{"formula": "Y2HfP3", "sg": "I4/mmm", "case": "(001) surface, 16.3 Å film", "xc": "HSE06 hybrid DFT", "density of states within about 0.2 eV of the Fermi level [states/eV per atom]": 0.249}
{"formula": "FeB4 (iron tetraboride)", "sg": "Pnnm", "case": "(010) surface, thickness t = 10.5 Å", "xc": "DFT (PBEsol)", "density of states within about 0.2 eV of the Fermi level [states/eV per atom]": 0.308}
{"formula": "Sr2Cu", "sg": "I4/mmm", "case": "(100) surface, 9.5 Å film", "xc": "DFT (PBEsol)", "density of states within about 0.2 eV of the Fermi level [states/eV per atom]": 0.955}
{"formula": "MgYAuCu", "case": "(110) slab, approx. thickness 7 Å, Li instead of the outermost Au", "xc": "HSE06 hybrid DFT", "remark": "doubtful", "density of states within about 0.2 eV of the Fermi level [states/eV per atom]": 0.547}
{"formula": "La6AgIn5", "case": "(010) film, about 8 Å thick ({110} on the underlying cubic axes), with Sn for the outermost In", "xc": "DFT (PBEsol)", "density of states within about 0.2 eV of the Fermi level [states/eV per atom]": 1.275}
{"formula": "Ta5Ga3", "case": "(100) slab, approx. thickness 10 Å, Al instead of the outermost Ga", "xc": "r2SCAN meta-GGA", "density of states within about 0.2 eV of the Fermi level [states/eV per atom]": 0.763}
{"formula": "Co2Pt2NiAl", "sg": "P4mm", "case": "(110) surface, thickness t = 3.8 Å", "xc": "DFT (PBEsol)", "density of states within about 0.2 eV of the Fermi level [states/eV per atom]": 1.331, "largest spin moment on one atom [μB]": 2.025}
{"formula": "ScGeTe3", "sg": "P21/m", "case": "sheet, 1 layer", "xc": "TM", "density of states within about 0.2 eV of the Fermi level [states/eV per atom]": 0.373}
{"formula": "Ti3B4", "sg": "Immm", "case": "(100) surface, 7.6 Å film", "xc": "MS-PBEl", "density of states within about 0.2 eV of the Fermi level [states/eV per atom]": 0.435}
{"formula": "Ni2AuSn4", "sg": "R-3m", "case": "(10-11) surface, thickness t = 7.2 Å", "xc": "SG4", "density of states within about 0.2 eV of the Fermi level [states/eV per atom]": 0.434}
{"formula": "CaRhSn2", "sg": "Cmcm", "case": "(001) surface, thickness t = 7.5 Å", "xc": "HSE06 hybrid DFT", "remark": "doubtful", "density of states within about 0.2 eV of the Fermi level [states/eV per atom]": 0.349}
{"formula": "Ti2Ni3Si4", "sg": "P-3m1", "xc": "MVS", "density of states within about 0.2 eV of the Fermi level [states/eV per atom]": 0.379}
{"formula": "Ta5W", "sg": "P4/mmm", "case": "(101) surface, thickness t = 12.4 Å", "xc": "r2SCAN+SOC", "density of states within about 0.2 eV of the Fermi level [states/eV per atom]": 1.064}
{"formula": "Co2NiAl", "sg": "I-4m2", "case": "(100) surface, 9.1 Å film", "xc": "HSE06 hybrid DFT", "density of states within about 0.2 eV of the Fermi level [states/eV per atom]": 0.300, "spin polarisation near the Fermi level [%]": 20.73, "largest spin moment on one atom [μB]": 1.829}
{"formula": "Nb4VC5", "sg": "C2/m", "case": "(110) surface, 11.8 Å film", "xc": "HSEsol", "density of states within about 0.2 eV of the Fermi level [states/eV per atom]": 0.243}
{"formula": "Mg3Pd2In", "sg": "P4/mmm", "case": "(110) surface, 8.7 Å film", "xc": "rev-vdW-DF2", "density of states within about 0.2 eV of the Fermi level [states/eV per atom]": 0.477}
{"formula": "LaZrNi2Ge2", "sg": "P-3m1", "case": "(11-20) surface, 4.2 Å film", "xc": "r2SCAN+rVV10", "density of states within about 0.2 eV of the Fermi level [states/eV per atom]": 0.944}
{"formula": "MoNi3", "sg": "P63/mmc", "case": "(10-10) surface, 4.3 Å film", "xc": "HSE06 hybrid DFT", "density of states within about 0.2 eV of the Fermi level [states/eV per atom]": 0.433}
{"formula": "ZrSnS2Te2", "sg": "Pm", "case": "sheet, 1 layer", "xc": "DFT-LDA", "density of states within about 0.2 eV of the Fermi level [states/eV per atom]": 0.250}
{"formula": "Ti3InN", "sg": "C2/m", "case": "(100) surface, thickness t = 8.9 Å", "xc": "r2SCAN meta-GGA", "density of states within about 0.2 eV of the Fermi level [states/eV per atom]": 0.890}
{"formula": "Ca3Ir2Zn3", "sg": "Cmcm", "case": "(001) surface, 7.4 Å film", "xc": "HSE06 hybrid DFT", "density of states within about 0.2 eV of the Fermi level [states/eV per atom]": 0.147}
{"formula": "Ti5In2Sb", "sg": "I4/mmm", "case": "(100) surface, thickness t = 4.1 Å", "xc": "DFT (PBEsol)", "density of states within about 0.2 eV of the Fermi level [states/eV per atom]": 1.141}
{"formula": "Au6Ag5Ge", "sg": "Immm", "case": "(001) surface, 12.2 Å film", "xc": "SG4", "remark": "doubtful: the k-mesh, or the interpolation on it, may be too coarse", "density of states within about 0.2 eV of the Fermi level [states/eV per atom]": 0.267}
{"formula": "ZrTa2", "sg": "P6_3/mmc", "case": "(10-10) surface, thickness t = 4.8 Å", "xc": "DFT (PBEsol)", "density of states within about 0.2 eV of the Fermi level [states/eV per atom]": 1.351}
{"formula": "ordered PdGe0.5Si0.5", "sg": "P2_1", "case": "(100) surface, thickness t = 9.8 Å", "xc": "HSE06 hybrid DFT", "density of states within about 0.2 eV of the Fermi level [states/eV per atom]": 0.211}
{"formula": "Ru3CuAl2", "sg": "P-3m1", "case": "(10-10) surface, 14.5 Å film", "xc": "r2SCAN meta-GGA", "density of states within about 0.2 eV of the Fermi level [states/eV per atom]": 0.830}
{"formula": "Fe5Co4Ni", "sg": "P4/m", "xc": "r2SCAN+rVV10", "density of states within about 0.2 eV of the Fermi level [states/eV per atom]": 0.678, "spin polarisation near the Fermi level [%]": -64.48, "largest spin moment on one atom [μB]": 3.125}
{"formula": "Zr4NbPd3", "sg": "P4/mmm", "xc": "r2SCAN+D3(BJ)", "density of states within about 0.2 eV of the Fermi level [states/eV per atom]": 1.059}
{"formula": "Pt2PdSe6", "sg": "P-31m", "xc": "rev-vdW-DF2", "density of states within about 0.2 eV of the Fermi level [states/eV per atom]": 0.301}
{"formula": "BaIr", "sg": "P6_3/mmc", "case": "(11-20) surface, thickness t = 10.5 Å", "xc": "DFT (PBEsol)", "remark": "doubtful", "density of states within about 0.2 eV of the Fermi level [states/eV per atom]": 0.549}
{"formula": "Ir2RhAl8", "sg": "Immm", "case": "(001) surface, 11.4 Å film", "xc": "HSE12s", "density of states within about 0.2 eV of the Fermi level [states/eV per atom]": 0.257}
{"formula": "La2CuSi2", "sg": "C2/m", "case": "(010) surface, thickness t = 8.4 Å", "xc": "r2SCAN meta-GGA", "density of states within about 0.2 eV of the Fermi level [states/eV per atom]": 0.673}